Simulation summary

| Formula | Method | Calculated lowest direct bandgap [eV] |
|---|---|---|
| serrabrancaite (MnPO$_4$·H$_2$O) | hybrid DFT (HSE06) | 3.84 |